Simulation summary

Crystal & Space group & Case & Theory & Remark & Electron effective mass [m_0] \\
\hline
Ga4Se3S & P3m1 & -4.5% biaxial strain in the (0001) plane & LDA & - & 0.45 \\
α-LiSiNO & - & uniaxial [010] strain of -2.4% & r²SCAN+D3(BJ)-ATM & - & 0.50 \\
cubic SrSnO$_3$ & - & - & r²SCAN & - & 0.23 \\
KCr$_3$O$_8$ & C2/m, No. 12 & uniaxial [001] strain of +2%, laterally clamped & PBE & - & 1.13 \\
PbSnO$_3$ & P4mm, No. 99 & - & PBEsol & - & 0.25 \\
CdF$_2$ & - & sheet & LDA & - & 0.54 \\
Ag2O3 & Fdd2 & -0.5% uniaxial strain along [001] & PBE & doubtful: the result may have an error that comes from the set-up or the analysis & 0.87 \\
KNaH2O2 & Pm & - & PBEsol & - & 0.48 \\